When the reaction N-H* + As(NMe2)3 → N-As(NMe2)2* + HNMe2 (first ligand exchange) on β-Si3N4(0001) surface with 6.0 NH2/nm² and 6.0 NH/nm² (1.50 nm² cell) is calculated with rev-vdW-DF2//r2SCAN+rVV10 (remark: r2SCAN+rVV10 missed its lab check on barriers), the activation barrier (from the adsorbed state) is 1.18 eV, the transition-state energy (relative to the separated reactants) is 0.65 eV and the reverse barrier (from the adsorbed products) is 0.11 eV.

When the reaction O-H* + Al(OiPr)3 → O-Al(OiPr)2* + iPrOH (first ligand exchange) on (101) surface of α-cristobalite SiO2 with 4.9 Q³ silanols per nm² (1.63 nm² cell) is calculated with RPBE//r2SCAN+rVV10 (remark: r2SCAN+rVV10 missed its lab check on barriers), the activation barrier (from the adsorbed state) is 0.26 eV, the transition-state energy (relative to the separated reactants) is -0.35 eV, the reverse barrier (from the adsorbed products) is 0.78 eV and the overall barrier (largest rise from any state to a later one, desorption included) is 0.42 eV.